AgCuTlInSe₄ (I4̄) by DFT-PBEsol => shear modulus (Hill average) 16.51 GPa, Young's modulus (Hill average) 45.07 GPa, highest zone-centre vibration of the computed cell 208.7 cm⁻¹, energy of mixing from AgCuIn2Se4 and AgCuTl2Se4 in the I-42m structure 0.634 meV/atom, Poisson's ratio (Hill average) 0.365, longitudinal speed of sound in a polycrystal 3.480 km/s
Zr₂TaRu₆Al₃ (Cmmm) by PET-OMAD-S (machine-learned potential) => shear modulus (Hill average) 103.0 GPa, Young's modulus (Hill average) 264.5 GPa, Poisson's ratio (Hill average) 0.283, longitudinal speed of sound in a polycrystal 5.889 km/s, transverse speed of sound in a polycrystal 3.238 km/s, elastic Debye temperature 437.7 K